We ran SevenNet-l3i5 (machine-learned potential) on Pb3HfTi2S9 (Cmmm) and found that its formation enthalpy is -0.9 eV/atom.
When CsRe2P2 (I4/mmm) is calculated with DFT (LDA), the formation enthalpy is -0.3 eV/atom.
When YCoGa9 (P6_3/mmc, no. 194) is calculated with DFT-PBE, the formation enthalpy is -0.2 eV/atom.
When PtPdSnSi (Pmc2_1, no. 26) is calculated with DFT-PBEsol, the formation enthalpy is -0.5 eV/atom.
We ran DFT-PBEsol on GeZr2SiO8 (I-4, no. 82) and found that its formation enthalpy is -2.9 eV/atom.
We ran DFT-PBEsol on TlCu4S3 (P4/mmm) and found that its formation enthalpy is -0.2 eV/atom.
When Cu2ScAlO4 (P-3m1) is calculated with DFT (r2SCAN), the formation enthalpy is -2.4 eV/atom.
When Ge2Ga2Te5 (R3m) is calculated with PET-OMAD-S (machine-learned potential) (remark: doubtful: it includes the strain energy of another functional's geometry), the formation enthalpy is -0.1 eV/atom.